Simulation summary

crystal	space group	system	functional	remark	result
B0.967Ga0.033P	P63mc	substitutionally disordered alloy	r²SCAN	-	formation energy per atom -0.44 eV atom⁻¹
tetragonal Ba2HfO4	I4/mmm	substitutional Al on the Hf site	r2SCAN with HSE06 band edges	further charges may be stable	(0/-1) thermodynamic transition level above the valence band edge 1.09 eV; (0/-1) thermodynamic transition level below the conduction band edge 3.77 eV
aluminum nitride (AlN)	-	substitutional Ru on the Al site, defect formation energy minimized over growth conditions	r2SCAN with HSE06 band edges	-	defect formation energy at the valence band maximum (q = -3) 18.36 eV
orthorhombic Mg2(SeO3)F2	Pnma	F interstitial	HSE	-	(+1/-1) thermodynamic transition level above the valence band edge 1.92 eV; (+1/-1) thermodynamic transition level below the conduction band edge 4.89 eV
triclinic Ti2O(PO4)2	P-1	substitutional Nd on the Ti site, 2i site at (0.28, 0.77, 0.15)	r2SCAN with HSE06 band edges	further charges may be stable; 4f levels left out	(0/-1) thermodynamic transition level above the valence band edge 1.55 eV; (0/-1) thermodynamic transition level below the conduction band edge 3.24 eV
GeSb4S7	P21/m	N on S's site, site 2e at 0.26 0.25 0.46	r2SCAN+rVV10 with HSE06 band edges	-	300 K emission peak width (FWHM) for capture of a CBM electron by the 0 charge state 0.41 eV
(114) orthorhombic Sr3Pd2Ag2Ge4 surface	Immm	top layer Ge, then Ge and SrAg	r²SCAN	-	surface formation energy 0.77 J/m²
InTeI	P21/c	(100) surface, ending in I over Te	r2SCAN+rVV10	-	energy per unit area to cleave the crystal 13.8 meV/Å²; mean tensile surface stress (τ11 + τ22)/2 0.0 N/m